{"formula": "CaZn₆Zr₂", "sg": "P6/mmm", "xc": "DFT-r2SCAN", "density of states within about 0.4 eV of the Fermi level [states/eV per atom]": 0.623}
{"formula": "AlHf₃InTi₃", "sg": "Pmm2", "xc": "DFT-r2SCAN", "mean distance from In to its 12 nearest neighbours [Å]": 3.013}
{"formula": "γ-CuTi-type AgTi", "case": "lead atom occupying a titanium lattice site (Pb_{Ti}), 1 out of 16", "xc": "DFT-r2SCAN", "substitution energy [eV]": 0.79}
{"formula": "CaCoH₆Na", "sg": "F-43m", "xc": "DFT-PBEsol", "Poisson's ratio (Hill average)": 0.214, "longitudinal speed of sound in a polycrystal [km/s]": 5.943, "transverse speed of sound in a polycrystal [km/s]": 3.586, "elastic Debye temperature [K]": 564.8}